Simulation summary

Q: What does rev-vdW-DF2 give for the reaction RhCp(CO)2* → Rh(cyclo[CCHCHCHCH])(CO)2* + H* on Rh(111) precovered with 1.3 (Cp) per nm² (simulation cell of 1.57 nm² in the surface plane) (remark: the barrier may be too high, as the path starts above the reactants' lowest state)?
A: The d_TS(C-H), breaking bond is 1.57 angstrom, the magnitude of the imaginary vibrational wavenumber at the saddle point, slab kept rigid is 781 cm^-1, the net adsorbate charge at the transition state from Bader analysis is -0.68 e and the zero-point energy correction to the forward activation energy is -0.25 eV.